Calculated properties

Task: estimate the HISS result for SnCu2Te3 (Imm2, No. 44).
Answer: mean atomic volume 28.7 Å3/atom

Q: What does PBEsol give for Ni2PdLa3 (P4/mmm, No. 123) (remark: without LO-TO splitting)?
A: The highest phonon wavenumber at q = 0 (without LO–TO splitting) is 120 cm⁻¹.

Task: estimate the HSE06 result for ZnAl2O4 spinel (Fd-3m).
Answer: cell length a 8.089 angstrom, ρ_calc 4.601 g/cm³, mean NN distance 1.919 angstrom, minimum first-shell distance around Zn 1.954 angstrom and longest Zn bond length in the first coordination shell 1.954 angstrom
Experiment gives it a = 8.078 Å (cubic) and a density of 4.6083 g/cm³ (gahnite, spinel, 299 K, X-ray diffraction).

Q: What does MS-B86bl give for CdPb3S4 (P4/mmm, No. 123)?
A: The directionally averaged hole effective mass (harmonic mean) is 0.129 m₀.